Calculated properties

Within ωB97M-V//ωB97X-D3(BJ), the breakup of free MoCl$_2$(CO)$_3$⁺ into the CO⁺ fragment ion and its neutral partner MoCl$_2$(CO)$_2$ (remark: not checked against measurements) is found to have a 0 K dissociation energy of 6.97 eV.